Simulation summary

crystal & system & method & remark & result \\
\hline
non-crystalline HfO$_2$ with 6.7 surface OH groups per square nanometer & GaCl3 adsorbed on a full inhibitor layer of aniline (bound by aniline + OH* → C6H6N* + H2O; 4.2 per nm²), in-plane cell area 1.19 nm² & r2SCAN+rVV10 & not checked against measurements; one patch of a glass that a learned potential made & molecular ΔE$_{ads}$ (negative for binding) -1.14 eV \\
bare W(110) & reaction SiH(NMe2)3 → Si(NMe2)3* + H* (SiH(NMe2)3 = tris(dimethylamino)silane) at a full inhibitor layer of aniline (bound by aniline → C6H6N* + ½ H2; 2.7 per nm²), 1.48 nm² cell, gas at 10 Pa & transition-state theory on r2SCAN+rVV10 & not checked against measurements; with estimated vibrations & log10 of the site-normalized net reaction rate in s⁻¹ at 150 °C, with competing channels neglected -14.4; log10 of the site-normalized net reaction rate in s⁻¹ at 250 °C, with competing channels neglected -12.4; log10 of the site-normalized net reaction rate in s⁻¹ at 350 °C, with competing channels neglected -11.1 \\